[PBEsol] alpha-Ga2O3 (R-3c), +0.75% axial strain in the [1-100] direction (remark: doubtful): hole mass (harmonic mean over directions) = 1.367 m_e
[PBEsol+SOC] AuCuSn2 (P-3m1), +3.6% uniaxial strain along [0001]: density of states within about 0.2 eV of the Fermi level = 0.331 states/eV per atom, mean Fermi velocity = 11.01 10⁵ m/s
[LDA] PbVNAs (P3m1): volume = 17.7 Å³ per atom
[PBE] Ta2Nb3C5 (R-3m), (0001) biaxial strain, ε = +0.5%: density of states within about 0.2 eV of the Fermi level = 0.376 states/eV per atom, energy relative to the unstrained cell = 0.928 meV/atom, mean in-plane stress, positive in tension = 2.933 GPa